DFT results

compound; space group; case; functional; result
GaAl2P3; P3m1; -; DFT-r2SCAN; "lowest optical phonon at the zone centre (negative if imaginary) 87.37 cm⁻¹; mean lattice thermal conductivity at 300 K 52.41 W/(m K); lattice thermal conductivity across the c axis at 300 K 60.16 W/(m K); lattice thermal conductivity along the c axis at 300 K 36.92 W/(m K); mean lattice thermal conductivity at 300 K with a single isotope of each element 53.60 W/(m K)"
tetragonal Au5AgSi; P4/mmm, tetragonal; -; DFT-PBEsol; "lowest optical phonon at the zone centre (negative if imaginary) 58.19 cm⁻¹; resistivity from phonons at 300 K (in the basal plane) 8.843 μΩ cm; resistivity from phonons at 300 K (along c) 8.413 μΩ cm; electron-phonon coupling constant λ 0.378; electrons' mean free path at 300 K 12.67 nm"
rhombohedral Y2In2AlN5; R-3m, rhombohedral; -; HISS; lowest optical phonon at the zone centre (negative if imaginary) 81.15 cm⁻¹
TaSb4; C2/c; on the lattice of VSb4; DFT-PBEsol; lowest optical phonon at the zone centre (negative if imaginary) 45.69 cm⁻¹